DFT results

B3LYP-D4/C-PCM gives the intermediate in the aqueous cleavage of the Si-N bond of Si(OH)3-NHSiH3 (a cluster model of silicon nitride) by water (3 further explicit waters, in pure water, associative path; at this point: adduct) a Si-N bond distance (bond to the leaving group) of 2.079 Å.
r2SCAN on r2SCAN+rVV10 geometries gives a Si atom (bonded to 3 Cl and Si) of intact adsorbed Si2Cl6 on pristine C54 TiSi₂(001) (areal coverage of 0.64 per square nanometer) (remark: the thin slab distorts; the surface is metastable, as it has a lower form; partly dissociated, with a bond stretched by over 18%; at best metastable, as a reacted form is lower; a bond of the surface opens) a ground-state q_Bader(Si) of 1.92 e, a Q_Bader of Si (final state, incl. core-hole charge) of 1.15 e and a Bader electrons gained by the adsorbate upon core-hole creation (overestimates the charge transfer) of 0.93.
rev-vdW-DF2//r2SCAN+rVV10 gives MoCl5 adsorbed on a full inhibitor layer of aniline (bound by aniline → C6H6N* + ½ H2; 2.6 per nm²) on clean molybdenum (110) surface (1.54 nm² surface unit cell) (remark: not checked against measurements; the adsorbed precursor is ionized, so this holds only at about one per cell) a non-dissociative adsorption energy (negative if bound) of -1.84 eV.
rev-vdW-DF2 gives Hf(CH₃NCH₂)(N(CH₃)₂)3(ad) on the (100) face of HfN ending in a mixed Hf–N layer (remark: the program warned about an electronic state) a d_min(Hf–N), adsorbate Hf to surface N of 2.34 Å, a minimum Hf(ads)-Hf(surf) bond distance of 3.20 Å, a d_min(C–Hf), adsorbate C to surface Hf of 2.57 Å, a d_min(N–Hf), adsorbate N to surface Hf of 2.31 Å, a Hf–C bond length in the adsorbate of 2.33 Å and a length of the longest Hf-N bond within the adsorbed species of 2.26 Å.
RPBE ΔSCF on r2SCAN+rVV10 geometries gives a C atom (bonded to 3 H and Si; one of 2 alike) of intact adsorbed SiMe2(NMe2)2 on clean (100) surface of TiN (areal coverage of 0.86 per square nanometer) (remark: its lab check passed, but had no case like this; the hole is probably overscreened in this small cell) a C 1s binding energy (referenced to the Fermi level, calibrated to one measured line) of 285.80 eV.
r2SCAN predicts that ZnO (P63mc) with Ca on 6.25% of the Zn sites (2.6×10²¹ cm⁻³) (periodic array of neutral dopants, at the undoped r2SCAN lattice) (remark: not checked against measurements) has a mean stress-free linear lattice strain of 0.809 %, a (c − c₀)/c₀ expected on cell optimisation of 0.735 %, a lattice strain perpendicular to the c axis upon cell relaxation of 0.846 %, a lattice strain Δa/a_0 normalised by the number of dopant atoms per unit volume of 3.06 Å3 and a theoretical ΔE_g from dopant-induced strain only of -0.035 eV.
LAK on r2SCAN geometries gives a Zn atom (bonded to 4 O; 2.68 Å from the defect) at interstitial H (charge -1; as a hydroxyl; nearest metals Ga at 2.4 Å, In at 2.5 Å, Zn at 2.7 Å, In at 2.9 Å and In at 3.0 Å) in amorphous InGaZnO4 of low density (4.75 g/cm³) (remark: such values missed their lab check; a learned potential made the glass; metals trap two of the electrons, and in HSE06 such forms are almost never as stable as charge +1; the sign means little, as η is near 1) a ⁶⁷Zn quadrupolar coupling constant C_Q of 28.9 MHz.
transition-state theory on rev-vdW-DF2//r2SCAN+rVV10 gives the reaction N-H* + Si2H6 → N-SiH2(SiH3)* + H2 on amorphous Si3N4 with 4.3 NH2 and 4.3 NH per nm² (1.16 nm² cell, gas at 10 Pa) (remark: this method missed its lab check on sticking probabilities; a lower path may exist; its edge-sharing tetrahedra may be unusually reactive; one patch of a glass that a learned potential made; the slab has a lower form) a log10 of the net rate per site in s⁻¹ at 150 °C, ignoring competing reactions of -10.2, a log10 of the net rate per site in s⁻¹ at 250 °C, ignoring competing reactions of -8.3, a log10 of the net rate per site in s⁻¹ at 350 °C, ignoring competing reactions of -7.0 and a log10 of the net rate per site in s⁻¹ at 450 °C, ignoring competing reactions of -6.0.
HISS predicts that a Si vacancy near the interface of SiO2 on 4H-SiC(11-20) (6.8 Å into the 4H-SiC from interface 2, at a site bonded to 4 C) (remark: one site in one model; the same calculation in HSE06 missed its lab check) has a -1/-2 trap level above the valence band edge of 4H-SiC of 2.86 eV and a -2/-3 trap level above the valence band edge of 4H-SiC of 3.18 eV.
B2GP-PLYP-D3(BJ)//ωB97X-D3(BJ) gives bond breaking in a free PS molecule to give neutral P and S atoms (remark: not checked against measurements) a bond dissociation energy D_0 of 4.38 eV.
HSE06 ΔSCF gives a Zr atom (bonded to 7 O at 2.06 to 2.25 Å; 6.3 Å into the monoclinic ZrO2 from the interface) in a stack of monoclinic ZrO₂(001)/amorphous SiO₂ stack (remark: atoms' shifts narrowly missed their lab check; one small model of the interface) a ΔE_B(Zr 3d) relative to the average inside monoclinic ZrO₂ of -0.07 eV.
transition-state theory on r2SCAN+rVV10 predicts that the reaction Hf(OtBu)4 → C16H35HfO4* + H* (by C-H scission; Hf(OtBu)4 = tetrakis(tert-butoxo)hafnium) at a full inhibitor layer of acetic acid (bound by AcOH → C2H3O2* + ½ H2; 6.7 per nm²), less one molecule per cell, on bare Cu(111) (1.48 nm² cell, gas at 10 Pa) (remark: not checked against measurements; assumes that the H is carried off; the inhibitors move aside, over an unknown barrier; with estimated vibrations) has a log10 of the net rate per site in s⁻¹ at 150 °C, ignoring competing reactions of -17.1, a log10 of the net rate per site in s⁻¹ at 250 °C, ignoring competing reactions of -14.9 and a log10 of the net rate per site in s⁻¹ at 350 °C, ignoring competing reactions of -13.4.
r2SCAN+rVV10//rev-vdW-DF2 gives Al(CH₂CHCH₂)I(ads) → AlI(ads) + CH₂CHCH₂(ads) on mixed-terminated (Al/Ir) IrAl(110) (remark: the same calculation in rev-vdW-DF2 missed its lab check) a forward barrier E_a,fwd, referenced to the adsorbed reactant of 0.33 eV.
r2SCAN gives oxygen vacancy in amorphous indium–gallium–zinc oxide (In:Ga:Zn atomic ratio 1:4:1) (mean over sites, E_F = E_CBM, vs. ½O₂) (remark: a learned potential made the glass; not checked against measurements; some of its traps are shallow in r2SCAN, and may ionise in a larger cell) a charged-state formation energy (q = 0) of 3.88 eV.
HSE06 predicts that H interstitial in 4:1:1 (In:Ga:Zn) amorphous In-Ga-Zn oxide (mean over 7 sites with 2 In around the site, Fermi level at the conduction band minimum, against ½H2) (remark: a learned potential made the glass; not checked against measurements) has a ΔE_f for q = -1, considering only hydridic H for q = -1 of 1.16 eV.
r2SCAN predicts that the La_Si defect in HfSiO₄ (hafnium orthosilicate) (I4₁/amd) has a nearest-neighbor La-O distance (charge state -1) of 2.14 Å and a Δr(La) from the lattice site, q = -1 of 0.68 Å.
HSE06 (relaxed in HSE06) predicts that interstitial oxygen in amorphous indium gallium oxide (In:Ga = 2:1) (at a site where it rests at charge 0 as a peroxide ion, with O bonded to In at 2.14 Å, In at 2.15 Å, and O bonded to In at 2.27 Å, In at 2.28 Å, In at 2.63 Å, Fermi level at the conduction band minimum, against ½O2) (remark: a learned potential made the glass; not checked against measurements, and a related check on crystals missed; one site in one model) has a charged-state formation energy (q = -2) of -0.55 eV.
r2SCAN+rVV10 with HSE06 band edges gives the Pᵢ defect in monoclinic arsenic(III) selenide (P2₁/c) (remark: a lower state may be missing) a transition level (3+/+) above E_v of 0.41 eV and a transition level (3+/+) below E_c of 1.59 eV.
HSE06 on r2SCAN geometries predicts that the (111) coherent twin boundary in ZnSe (zinc(II) selenide) (F4̄3m) (rotational twin, periodic images 36 Å apart) (remark: not checked against measurements) has a theoretical bandgap of the fault-free crystal of 2.420 eV.
r2SCAN predicts that an In atom (bonded to 5 O; 3.31 Å from the defect) at interstitial H (charge -1; as a hydroxyl; nearest metals Zn at 2.6 Å, Ga at 2.6 Å, Ga at 2.7 Å, In at 3.3 Å and In at 3.3 Å) in amorphous InGaZnO_x (In/Ga/Zn molar ratio 1/3/2) (remark: not checked against measurements; a learned potential made the glass; metals trap two of the electrons, and in HSE06 such forms are almost never as stable as charge +1; without the cell's charged background, about 0.2 eV higher per unit of positive charge; with the core hole its sign may differ) has an initial-state In 1s core-level shift (CLS) from the mean In binding energy in the defect-free film of -0.05 eV and an initial-state In 1s core-level binding energy shift relative to the same atom in the defect-free structure of -0.13 eV.
PBE0-D3(BJ)//ωB97X-D3(BJ) gives the gas-phase dissociative electron attachment e⁻ + 1,4-C6H4F2 → C6H4F (SMILES Fc1cc[c]cc1) + F⁻ (parent molecule: 1,4-difluorobenzene) (remark: not checked against measurements) a thermodynamic energy threshold E_thr at 0 K of 2.14 eV.
ωB97X-D3(BJ) gives the transition state of the gas-phase reaction Ru(C2H5)Cp(CO) + Si(OH)3(Si(OH)3) → Ru(Si(OH)3)2(C2H5)Cp(CO) (singlet path; second reactant: a molecular model of an oxygen vacancy, which is an Si-Si bond; surface modeled: silica) an absolute value of the imaginary frequency of 218 cm^-1 and a Σq_Hirshfeld (atoms of reactant 1) of 0.12 e.
transition-state theory on optB88-vdW//r2SCAN+rVV10 gives the reaction C4H12NSi* + NH3 → C4H14N2Si + H* at a full inhibitor layer of bis(dimethylamino)dimethylsilane (bound by SiMe2(NMe2)2 + H* → SiC4H12N* + C2H7N; 2.1 per nm²) on amorphous SiO₂ with 4.1 OH per 100 Å² of surface (1.45 nm² surface unit cell, gas-phase pressure of 10 Pa) (remark: r2SCAN+rVV10 missed its lab check on layers' densities and losses; one patch of a glass that a learned potential made; the slab has a lower form) an E_a(from adsorbed state, 250 °C) in the Arrhenius rate law of 1.10 eV, a log10 of the surface reaction rate constant relative to the adsorbed state, k in s⁻¹, T = 250 °C of 0.4, a base-10 logarithm of the reverse rate coefficient in s⁻¹ at 250 °C of 5.2, an E_A (Arrhenius) for volatile product desorption at 250 °C of 1.17 eV, a log10 of the first-order rate constant for desorption of the gaseous product in s⁻¹ at 250 °C of 7.4 and a log10 of the reaction probability per surface collision at 250 °C of -12.5.
r2SCAN+rVV10 predicts that perovskite SrTiO3 with 1 Ba for Sr in 4 formula units ((111) film at +2% biaxial strain, space group Pm) (remark: not checked against measurements; for one orientation of the dopants) has a strain energy with respect to the stress-free structure of 47.9 meV per formula unit and a mean in-plane stress (positive for tension) of 6.1 GPa.